Formula  Symmetry  Theory  Result
ThPt  Cmcm  r²SCAN  minimum over directions of the r2SCAN phonon-limited resistivity ρ at 300 K 13.83 uOhm cm; resistivity anisotropy ρ_max/ρ_min (r2SCAN) 1.22; r2SCAN electron-phonon resistivity at 77 K in the Ziman approximation 3.27 uOhm cm; temperature coefficient of resistivity (TCR) due to electron-phonon scattering at 300 K, calculated with r2SCAN 0.34 % per K; Drude transport lifetime τ_tr at T = 300 K 12.5 fs; intraband plasma energy at the r2SCAN level 5.13 eV
Cu3Au-type InMg3  -  r²SCAN  minimum over directions of the r2SCAN phonon-limited resistivity ρ at 300 K 6.16 uOhm cm